First-principles data

r²SCAN run on Sr2Pt3Zn4 in Cmce finished: density of states at the Fermi energy = 0.35 per eV per atom
r²SCAN run on ZrMnAs in I4/mmm finished: density of states at the Fermi energy = 0.43 per eV per atom
r²SCAN run on CePdGeH in P4/nmm, #129 finished: density of states at the Fermi energy = 0.61 per eV per atom
r²SCAN run on Mg14NbSn in Amm2, #38 finished: density of states at the Fermi energy = 0.39 per eV per atom
r²SCAN run on Y3Pd2Sn4 in C2/m, #12 finished: density of states at the Fermi energy = 0.57 per eV per atom
r²SCAN run on ZnIn6Bi in C2/m, #12 finished: density of states at the Fermi energy = 0.44 per eV per atom
r²SCAN run on Sc5Mg2Ni2Au in P4/mbm, #127 finished: density of states at the Fermi energy = 0.63 per eV per atom
r²SCAN run on CuAl in P213, #198 finished: density of states at the Fermi energy = 0.24 per eV per atom